crystal & system & method & remark & Cr-Ge bond length (3 nearest Ge atoms) [Å] & separation between chromium and its 4th closest neighboring germanium atom [Å] \\
\hline
germanium-I & substitutional Cr atom, -1 charge state with 3 unpaired e⁻ & DFT (PBEsol) & from a small supercell, whose images affect the defect strongly & 2.41 & 2.41 \\